- gaseous Ta(NtBu)(OH)3, name: (tert-butylimido)trihydroxotantalum: G0W0@ωB97X-D3(BJ)//ωB97X-D3(BJ) (remark: not checked against measurements) binding energy of occupied level 1, counted from the highest, with levels of like energy grouped 9.2 eV, binding energy of occupied level 2, counted from the highest, with levels of like energy grouped 11.4 eV, binding energy of occupied level 3, counted from the highest, with levels of like energy grouped 11.8 eV, binding energy of occupied level 4, counted from the highest, with levels of like energy grouped 12.2 eV, binding energy of occupied level 5, counted from the highest, with levels of like energy grouped 12.3 eV, binding energy of occupied level 6, counted from the highest, with levels of like energy grouped 12.9 eV
- reaction Al(CH3)* → Al* + CH3* on Al-terminated Al3Ti(110) precovered with 10.7 C per nm², 1.4 nm² cell: optB88-vdW//rev-vdW-DF2 (remark: the same calculation in rev-vdW-DF2 missed its lab check on clean surfaces' barriers; the surface itself rearranges; the layer has a lower arrangement that the search missed; the saddle has no imaginary mode on a rigid slab; may include a further rebuilding of the surface) ETS − EIS, with the adsorbed reactant as initial state 0.72 eV